magnesium nickel oxide (Mg6NiO8) (Fm-3m), neutral missing Mg atom, 30-atom cell, chemical potentials of the pure elements by r2SCAN meta-GGA => formation energy E_f 9.2 eV
titanium manganese sulfide (TiMn2S6) (P-3m1), neutral Ti on the Mn site, 36-atom cell, chemical potentials of the pure elements by r2SCAN meta-GGA (remark: doubtful: it includes the strain energy of another functional's geometry) => formation energy E_f -1.8 eV
SrPt3P (Pm), neutral P vacancy, 30-atom cell, from the pure elements by MACE-MPA-0 (machine-learned potential) => formation energy E_f 3.2 eV
Sr2Pt3PdAl4 intermetallic (P-4m2), neutral missing Pt atom (4-fold site), 30-atom cell, chemical potentials of the pure elements by MACE-MPA-0 (machine-learned potential) => formation energy E_f 2.5 eV
hafnium titanium molybdenum carbide (HfTi3Mo4C8) (P2/m), neutral Hf on the Ti site (site 2 of 2), 32-atom cell, chemical potentials of the pure elements by DFT (PBEsol) => formation energy E_f 0.2 eV
platinum telluride (PtTe2) (Pa-3), neutral missing Pt atom, 24-atom host supercell, Pt-rich regime by revTPSS (remark: doubtful: it includes the strain energy of another functional's geometry) => formation energy E_f 0.4 eV
In3N2P (P3m1), neutral P vacancy (site 1 of 2), 36-atom cell, from the pure elements by MACE-MPA-0 (machine-learned potential) => formation energy E_f 0.0 eV
scandium indium zinc selenide (ScInZnSe3) (Cmcm), neutral In on the Zn site, 36-atom cell, chemical potentials of the pure elements by PET-MAD-S 1.6 (machine-learned potential) => formation energy E_f 1.2 eV
La2Pt3PdSn2 intermetallic (P3m1), neutral missing Pd atom, 32-atom cell, chemical potentials of the pure elements by rev-vdW-DF2 (remark: doubtful: it includes the strain energy of another functional's geometry) => formation energy E_f 1.0 eV
Zr8C4N3O (R-3m), neutral missing Zr atom (next to 3 C and 3 N), 32-atom cell, chemical potentials of the pure elements by LAK (remark: doubtful: it includes the strain energy of another functional's geometry) => formation energy E_f 5.2 eV
NbW2Mo3 intermetallic (Cmmm), neutral Mo on the W site, 36-atom cell, chemical potentials of the pure elements by r2SCAN+rVV10 => formation energy E_f 0.0 eV
CsAuI4O12 (C2), neutral O vacancy (site 4 of 6), 36-atom cell, from the pure elements by r2SCAN meta-GGA => formation energy E_f 1.3 eV
lanthanum aluminum oxide (La3AlO) (Pm-3m), neutral H interstitial, 40-atom cell, chemical potentials of the pure elements by r2SCAN meta-GGA => formation energy E_f -0.2 eV
palladium nickel sulfide (Pd3NiS4) (P42/m), neutral missing Ni atom, 32-atom cell, chemical potentials of the pure elements by r2SCAN+rVV10 => formation energy E_f 2.7 eV
YTi3Pd12 (P4/mmm), neutral B interstitial, 32-atom cell, from the pure elements by DFT (PBEsol) => formation energy E_f 0.6 eV
Ga8P5As3 (R3m), neutral missing P atom (site 4 of 5), 48-atom cell, chemical potentials of the pure elements by r2SCAN meta-GGA => formation energy E_f 3.9 eV